Relaxed structures from a DFT study of In on Si's site at the C core of the 90° Shockley partial in SiC (F-43m)

They can include metastable forms and reference structures, such as a clean host or a free molecule. Learned potentials proposed many of the starting structures, and made any amorphous part.

The defect in the dipole's cell (C288InSi287, net moment 1 μB), relaxed in r2SCAN:
576
Lattice="15.0888 -15.1411 0.0158 16.9147 15.1411 -0.0209 0 0 12.3218" pbc="T T T"
C 12.063 -10.413 0.01
Si 13.839 -9.776 0.009
C 8.443 -7.88 0.014
C 13.827 -7.881 0.006
Si 15.609 -7.253 0.006
C 15.646 -5.362 0.005
C 20.93 -5.382 0.006
Si 22.703 -4.785 0.023
Si 6.599 -4.693 0.011
Si 17.434 -4.733 0.002
C 22.757 -2.903 0.025
C 27.854 -2.924 0.012
C 6.526 -2.798 0.006
C 12.189 -2.823 0.001
C 17.536 -2.845 0
Si 2.877 -2.194 0.011
Si 14.029 -2.2 0.003
C 2.625 -0.306 0.028
C 14.28 -0.316 0.005
Si 0.814 0.325 0.002
Si 6.047 0.369 0.021
C 16.255 2.21 0.004
C 27.324 2.154 0.029
Si 18.056 2.842 0.002
Si 29.07 2.829 0.004
Si 12.819 2.899 0
C 18.148 4.734 0.001
C 23.551 4.68 0.019
C 12.864 4.762 0.005
Si 25.352 5.324 -0.003
Si 14.629 5.377 0.002
Si 19.952 5.353 -0.001
C 9.342 7.241 -0.003
C 14.637 7.253 0.005
C 19.965 7.257 0.002
Si 11.107 7.851 0.019
Si 16.402 7.887 -0.001
Si 21.751 7.903 0.011
C 11.086 9.71 0.048
C 16.366 9.774 -0.004
C 21.727 9.805 0.001
Si 12.832 10.351 0.007
Si 18.129 10.409 -0.008
C 18.035 12.3 -0.015
Si 14.477 12.904 -0.015
Si 10.917 0.503 0.127
Si 23.57 2.739 0.094
Si 24.531 -2.335 0.182
C 25.069 -0.529 0.633
Si 8.799 0.512 1.177
C 26.604 -0.506 1.327
C 14.745 -10.404 1.549
C 20.033 -10.365 1.531
Si 11.132 -9.808 1.55
Si 16.508 -9.768 1.547
C 11.131 -7.887 1.546
C 16.494 -7.882 1.545
C 21.778 -7.882 1.538
Si 12.929 -7.255 1.547
Si 18.263 -7.248 1.544
C 12.966 -5.352 1.547
C 18.294 -5.368 1.543
C 7.549 -5.296 1.546
Si 20.069 -4.751 1.545
Si 9.365 -4.666 1.509
Si 14.772 -4.73 1.546
C 20.15 -2.869 1.539
C 14.876 -2.837 1.547
C 9.406 -2.732 1.452
Si 11.33 -2.157 1.527
Si 16.696 -2.204 1.538
C 22.172 -0.383 1.486
C 16.929 -0.319 1.525
Si 18.759 0.312 1.496
Si 30.184 0.312 1.514
C 3.265 2.232 1.533
C 13.634 2.22 1.542
C 18.951 2.2 1.527
C 8.445 2.32 1.468
Si 20.794 2.802 1.528
Si 4.982 2.91 1.515
Si 10.197 2.95 1.527
Si 15.414 2.851 1.543
C 15.491 4.737 1.542
C 20.844 4.709 1.539
C 26.247 4.662 1.536
C 10.218 4.794 1.538
Si 6.697 5.406 1.508
Si 11.989 5.381 1.544
Si 17.274 5.369 1.54
C 17.289 7.26 1.541
C 22.665 7.255 1.547
Si 13.75 7.872 1.547
Si 19.071 7.891 1.539
C 13.718 9.746 1.55
C 19.041 9.79 1.536
Si 15.466 10.394 1.537
Si 20.819 10.436 1.537
C 15.378 12.279 1.526
Si 17.114 12.93 1.524
C 16.9 14.821 1.519
C 13.076 -12.936 1.555
Si 14.826 -12.293 1.554
Si 23.548 -7.293 1.55
Si 7.544 -7.235 1.555
C 23.545 -5.449 1.559
Si 25.298 -4.847 1.628
C 3.825 -2.807 1.556
Si 21.927 -2.27 1.553
Si 26.973 -2.339 1.561
Si 5.609 -2.146 1.568
C 5.337 -0.256 1.611
C 11.735 -0.298 1.588
Si 3.477 0.349 1.562
Si 13.491 0.333 1.557
Si 26.279 2.718 1.552
Si 22.656 5.324 1.559
C 11.99 7.24 1.556
C 25.273 -3.011 1.723
C 24.385 2.097 1.688
Si 23.926 0.225 1.877
C 9.085 -0.276 2.907
Si 8.593 -2.111 3.025
C 29.289 -0.338 3.012
Si 21.342 0.269 3.017
Si 27.409 0.261 2.965
Si 7.578 2.954 3.017
C 7.58 4.802 3.044
C 15.728 -12.924 3.091
Si 17.469 -12.281 3.093
C 12.055 -10.423 3.088
C 17.399 -10.399 3.087
Si 13.836 -9.782 3.087
Si 19.151 -9.756 3.081
C 8.442 -7.885 3.094
C 13.825 -7.886 3.086
C 19.134 -7.886 3.083
Si 15.609 -7.255 3.085
Si 20.897 -7.271 3.08
Si 10.235 -7.236 3.083
C 15.646 -5.365 3.084
C 20.905 -5.417 3.085
C 10.256 -5.303 3.071
Si 22.672 -4.846 3.092
Si 12.079 -4.707 3.086
Si 17.433 -4.734 3.083
Si 6.651 -4.642 3.092
C 22.677 -3.023 3.089
C 27.857 -2.91 3.107
C 12.16 -2.805 3.095
C 17.534 -2.847 3.08
C 6.646 -2.668 3.091
Si 2.868 -2.195 3.088
Si 14.021 -2.194 3.089
Si 19.327 -2.222 3.077
C 2.631 -0.303 3.088
C 14.284 -0.309 3.108
C 19.543 -0.335 3.055
Si 0.827 0.326 3.072
Si 16.099 0.325 3.083
Si 10.86 0.353 3.095
C 11.007 2.239 3.061
C 16.274 2.212 3.076
C 21.652 2.156 3.096
C 27.256 2.16 3.066
C 5.825 2.351 3.067
Si 18.082 2.841 3.071
Si 29.041 2.817 3.061
Si 12.782 2.858 3.076
C 12.843 4.735 3.083
C 18.155 4.736 3.076
C 23.544 4.682 3.125
Si 25.352 5.322 3.084
Si 9.343 5.402 3.074
Si 14.617 5.364 3.081
Si 19.957 5.356 3.079
C 14.629 7.244 3.085
C 9.34 7.251 3.083
C 19.975 7.265 3.078
Si 11.111 7.843 3.103
Si 16.397 7.883 3.08
Si 21.771 7.903 3.082
C 11.097 9.69 3.131
C 16.362 9.77 3.077
C 21.761 9.833 3.074
Si 12.832 10.354 3.096
Si 18.125 10.407 3.073
C 18.03 12.298 3.065
Si 14.47 12.915 3.058
Si 6.003 0.506 3.203
Si 23.535 2.753 3.193
Si 24.361 -2.355 3.269
C 23.846 -0.524 3.733
Si 8.112 0.518 4.263
C 22.303 -0.505 4.404
C 26.741 -0.386 4.547
C 13.053 -12.938 4.621
Si 14.815 -12.299 4.627
C 14.739 -10.408 4.628
C 20.032 -10.362 4.63
Si 11.15 -9.784 4.629
Si 16.505 -9.771 4.627
C 11.141 -7.873 4.622
C 16.491 -7.886 4.625
C 21.78 -7.88 4.621
Si 18.26 -7.253 4.622
Si 23.549 -7.283 4.638
Si 7.542 -7.236 4.635
Si 12.935 -7.25 4.624
C 12.971 -5.351 4.621
C 18.288 -5.375 4.624
C 23.547 -5.432 4.645
C 7.548 -5.299 4.631
Si 20.063 -4.765 4.623
Si 9.363 -4.668 4.623
Si 14.775 -4.73 4.623
C 20.136 -2.894 4.621
C 3.809 -2.823 4.621
C 14.881 -2.841 4.623
C 9.4 -2.734 4.621
Si 21.909 -2.329 4.611
Si 26.963 -2.276 4.633
Si 16.697 -2.205 4.62
Si 5.579 -2.149 4.627
C 16.929 -0.319 4.619
Si 3.422 0.343 4.643
Si 13.433 0.341 4.644
Si 18.739 0.316 4.602
Si 30.158 0.31 4.572
C 3.26 2.233 4.622
C 13.623 2.221 4.618
C 18.937 2.205 4.614
C 8.435 2.322 4.553
Si 15.412 2.848 4.612
Si 20.773 2.818 4.622
Si 26.345 2.803 4.634
Si 4.98 2.915 4.622
Si 10.191 2.907 4.598
C 15.488 4.735 4.619
C 20.837 4.721 4.624
C 26.282 4.71 4.619
C 10.214 4.768 4.609
Si 22.648 5.339 4.648
Si 6.699 5.405 4.595
Si 11.984 5.371 4.626
Si 17.273 5.366 4.617
C 11.989 7.232 4.639
C 17.288 7.257 4.618
C 22.662 7.264 4.626
Si 13.75 7.866 4.628
Si 19.07 7.887 4.617
C 13.72 9.738 4.63
C 19.038 9.783 4.612
Si 15.465 10.395 4.617
Si 20.814 10.427 4.61
C 15.375 12.285 4.604
Si 17.113 12.932 4.602
C 16.896 14.825 4.584
Si 25.306 -4.833 4.683
C 25.284 -2.987 4.737
Si 11.292 -2.159 4.65
C 5.179 -0.281 4.679
C 11.567 -0.271 4.692
C 24.561 2.141 4.718
Si 24.991 0.254 4.951
C 7.825 -0.283 5.976
Si 8.322 -2.143 6.098
C 19.626 -0.34 6.103
C 29.368 -0.342 6.126
Si 16.082 0.323 6.149
Si 21.513 0.261 6.052
Si 27.571 0.264 6.081
C 21.682 2.157 6.139
C 5.874 2.259 6.146
Si 18.054 2.843 6.144
Si 29.053 2.829 6.149
Si 7.585 2.94 6.105
C 7.579 4.791 6.129
Si 9.345 5.39 6.149
C 21.727 9.806 6.149
C 18.035 12.301 6.146
Si 14.474 12.907 6.144
C 15.715 -12.925 6.171
Si 17.46 -12.281 6.172
C 12.059 -10.413 6.17
C 17.398 -10.396 6.168
Si 13.837 -9.778 6.17
Si 19.148 -9.74 6.163
C 8.443 -7.877 6.176
C 13.826 -7.881 6.166
C 19.139 -7.869 6.163
Si 15.609 -7.253 6.166
Si 20.908 -7.252 6.162
Si 10.24 -7.243 6.165
C 15.645 -5.363 6.166
C 20.929 -5.383 6.166
C 10.271 -5.326 6.151
Si 22.703 -4.787 6.183
Si 6.6 -4.692 6.169
Si 12.089 -4.717 6.162
Si 17.433 -4.733 6.164
C 22.756 -2.906 6.184
C 27.85 -2.921 6.169
C 6.526 -2.798 6.165
C 12.189 -2.823 6.161
C 17.536 -2.845 6.161
Si 2.877 -2.194 6.17
Si 14.029 -2.2 6.162
Si 19.338 -2.22 6.154
C 2.624 -0.305 6.189
C 14.279 -0.315 6.162
Si 0.812 0.325 6.163
Si 6.047 0.37 6.182
C 16.253 2.211 6.15
C 27.294 2.158 6.155
C 11.061 2.344 6.153
Si 23.561 2.745 6.213
Si 12.819 2.899 6.159
C 18.147 4.735 6.157
C 23.549 4.687 6.186
C 12.864 4.762 6.166
Si 25.351 5.328 6.166
Si 14.629 5.377 6.162
Si 19.951 5.355 6.164
C 9.341 7.241 6.159
C 14.637 7.253 6.167
C 19.965 7.258 6.158
Si 11.107 7.851 6.181
Si 16.402 7.887 6.16
Si 21.752 7.905 6.158
C 11.085 9.71 6.21
C 16.366 9.774 6.157
Si 12.831 10.353 6.167
Si 18.129 10.409 6.153
Si 24.531 -2.341 6.329
Si 10.918 0.503 6.286
C 25.066 -0.536 6.751
Si 8.799 0.512 7.34
C 26.596 -0.503 7.474
C 9.408 -2.727 7.612
C 8.445 2.32 7.629
C 13.059 -12.936 7.707
Si 14.816 -12.294 7.711
C 14.741 -10.405 7.709
C 20.033 -10.365 7.692
Si 11.128 -9.807 7.712
Si 16.506 -9.769 7.708
C 11.134 -7.883 7.707
C 16.493 -7.884 7.706
C 21.778 -7.882 7.699
Si 12.93 -7.255 7.708
Si 23.548 -7.292 7.712
Si 7.545 -7.22 7.717
Si 18.263 -7.249 7.705
C 12.967 -5.351 7.708
C 18.293 -5.37 7.704
C 23.545 -5.447 7.721
C 7.551 -5.284 7.705
Si 20.07 -4.752 7.706
Si 9.368 -4.66 7.67
Si 14.771 -4.731 7.706
C 20.151 -2.872 7.7
C 3.826 -2.807 7.715
C 14.873 -2.838 7.707
Si 21.93 -2.269 7.715
Si 26.969 -2.333 7.717
Si 11.331 -2.155 7.687
Si 16.691 -2.207 7.699
Si 5.61 -2.145 7.727
C 22.174 -0.383 7.652
C 11.734 -0.296 7.748
C 16.917 -0.321 7.684
Si 3.477 0.349 7.723
Si 13.491 0.333 7.716
Si 18.743 0.309 7.656
Si 30.175 0.312 7.673
C 24.487 2.026 7.659
C 3.264 2.232 7.694
C 13.635 2.22 7.7
C 18.907 2.198 7.668
Si 26.272 2.71 7.696
Si 20.741 2.794 7.684
Si 4.982 2.91 7.677
Si 10.198 2.95 7.688
Si 15.416 2.85 7.698
C 15.491 4.736 7.702
C 20.844 4.712 7.699
C 26.246 4.668 7.698
C 10.218 4.795 7.7
Si 6.697 5.406 7.67
Si 11.99 5.381 7.706
Si 17.275 5.367 7.7
Si 22.654 5.373 7.719
C 11.99 7.241 7.718
C 17.291 7.259 7.7
C 22.657 7.295 7.688
Si 13.75 7.872 7.708
Si 19.073 7.891 7.699
C 13.717 9.747 7.71
C 19.042 9.79 7.696
Si 15.465 10.395 7.698
Si 20.821 10.435 7.693
C 15.375 12.28 7.686
Si 17.112 12.93 7.684
C 16.895 14.822 7.679
Si 25.295 -4.841 7.789
C 5.337 -0.256 7.772
C 25.268 -3.003 7.881
Si 23.94 0.231 8.008
C 9.087 -0.274 9.069
Si 27.399 0.262 9.132
C 15.721 -12.925 9.249
C 12.053 -10.424 9.249
C 17.398 -10.4 9.247
Si 13.833 -9.784 9.248
Si 19.15 -9.756 9.242
C 13.825 -7.887 9.247
C 19.134 -7.887 9.244
Si 15.607 -7.257 9.246
Si 20.897 -7.271 9.242
Si 10.244 -7.216 9.244
C 15.644 -5.368 9.245
C 20.907 -5.416 9.246
C 10.264 -5.288 9.232
Si 12.083 -4.701 9.247
Si 17.429 -4.738 9.244
C 17.525 -2.856 9.24
Si 2.868 -2.196 9.249
Si 19.314 -2.234 9.237
Si 8.595 -2.108 9.187
C 19.511 -0.363 9.213
C 2.63 -0.304 9.248
C 29.284 -0.339 9.174
Si 21.295 0.249 9.172
Si 0.824 0.326 9.232
Si 16.093 0.323 9.243
C 21.414 2.087 9.241
C 11.01 2.239 9.222
C 16.265 2.21 9.237
C 27.248 2.157 9.229
C 5.825 2.351 9.228
Si 18.069 2.838 9.232
Si 29.031 2.815 9.222
Si 12.786 2.857 9.237
Si 7.578 2.954 9.178
C 12.845 4.734 9.244
C 18.154 4.734 9.237
C 7.58 4.803 9.205
Si 9.343 5.403 9.235
Si 14.619 5.363 9.242
Si 19.959 5.356 9.239
Si 25.355 5.369 9.241
C 14.63 7.243 9.246
C 9.34 7.252 9.244
C 19.977 7.268 9.239
Si 16.399 7.881 9.241
Si 21.771 7.917 9.243
C 16.363 9.77 9.237
C 21.761 9.843 9.235
Si 18.126 10.406 9.234
C 18.03 12.297 9.225
Si 14.469 12.915 9.218
Si 17.465 -12.282 9.252
C 8.464 -7.843 9.255
Si 22.673 -4.842 9.254
Si 6.652 -4.635 9.253
C 22.681 -3.018 9.251
C 27.854 -2.908 9.265
C 12.162 -2.8 9.256
C 6.647 -2.663 9.252
Si 14.02 -2.193 9.25
C 14.28 -0.309 9.269
Si 10.862 0.354 9.257
C 23.553 4.921 9.27
Si 11.11 7.846 9.264
C 11.095 9.695 9.292
Si 12.831 10.356 9.256
Si 24.363 -2.341 9.434
Si 6.003 0.506 9.363
In 23.493 2.756 9.419
C 23.856 -0.505 9.903
Si 8.113 0.518 10.425
C 22.302 -0.497 10.558
C 26.752 -0.395 10.723
Si 30.157 0.309 10.733
C 8.436 2.322 10.714
C 16.896 14.824 10.745
C 13.049 -12.939 10.784
Si 14.812 -12.299 10.788
C 14.739 -10.409 10.789
C 20.032 -10.362 10.791
Si 11.147 -9.785 10.789
Si 16.504 -9.772 10.788
C 11.143 -7.871 10.783
C 16.491 -7.886 10.787
C 21.78 -7.879 10.783
Si 18.26 -7.253 10.784
Si 23.549 -7.281 10.799
Si 7.544 -7.222 10.796
Si 12.935 -7.25 10.786
C 12.972 -5.351 10.783
C 18.288 -5.376 10.785
C 23.547 -5.43 10.806
C 7.55 -5.289 10.794
Si 20.063 -4.765 10.784
Si 25.305 -4.827 10.846
Si 9.365 -4.662 10.784
Si 14.774 -4.731 10.785
C 20.136 -2.894 10.781
C 3.81 -2.824 10.784
C 14.879 -2.842 10.784
C 9.401 -2.73 10.783
Si 21.911 -2.323 10.771
Si 26.969 -2.278 10.799
Si 11.293 -2.156 10.812
Si 16.693 -2.207 10.781
Si 5.579 -2.148 10.789
C 5.179 -0.28 10.84
C 16.919 -0.322 10.782
Si 3.421 0.343 10.803
Si 13.434 0.341 10.807
Si 18.726 0.312 10.762
C 3.258 2.232 10.781
C 13.625 2.221 10.782
C 18.896 2.202 10.794
Si 15.414 2.847 10.779
Si 20.724 2.806 10.781
Si 26.37 2.79 10.834
Si 4.979 2.915 10.782
Si 10.193 2.907 10.759
C 15.49 4.734 10.782
C 20.838 4.72 10.783
C 26.28 4.709 10.779
C 10.215 4.768 10.77
Si 6.699 5.405 10.756
Si 11.985 5.371 10.787
Si 17.275 5.364 10.779
Si 22.648 5.382 10.803
C 11.989 7.233 10.799
C 17.29 7.256 10.78
C 22.654 7.3 10.805
Si 13.75 7.866 10.788
Si 19.072 7.886 10.779
C 13.72 9.739 10.789
C 19.039 9.783 10.774
Si 15.465 10.395 10.777
Si 20.816 10.426 10.775
C 15.375 12.284 10.764
Si 17.113 12.931 10.763
C 25.285 -2.978 10.905
C 11.568 -0.27 10.854
C 24.693 2.068 11.103
Si 25.013 0.233 11.16
C 7.824 -0.283 12.137
Si 21.514 0.263 12.203
C 15.717 -12.925 12.331
Si 17.46 -12.28 12.333
C 17.398 -10.395 12.329
Si 19.149 -9.739 12.324
C 19.139 -7.868 12.325
Si 20.908 -7.252 12.323
Si 10.24 -7.244 12.323
C 10.271 -5.327 12.312
Si 12.089 -4.718 12.323
Si 19.338 -2.22 12.312
Si 8.321 -2.143 12.259
C 19.627 -0.339 12.26
C 29.377 -0.345 12.292
Si 16.083 0.323 12.315
Si 27.585 0.26 12.254
C 21.685 2.157 12.292
C 5.874 2.259 12.306
C 11.061 2.344 12.315
Si 7.585 2.94 12.266
C 7.579 4.792 12.29
Si 9.345 5.39 12.309
